At the r2SCAN+rVV10 level, NaTlLaCl5 [C2/c] shows a number of 3p electrons per chlorine atom in filled states of 5.5 and a normalized first moment of the occupied Cl 3p projected density of states about the VBM of -1.39 eV.
At the r²SCAN level, Cu3ScTe3 [R-3] shows a number of 5p electrons per tellurium atom in filled states of 4.7 and a normalized first moment of the occupied Te 5p projected density of states about the VBM of -3.74 eV.